Simulation summary

1. Pt3Ni5Ge3Si5 (Pm): r2SCAN density of states within about 0.4 eV of the Fermi energy 0.284 states/eV per atom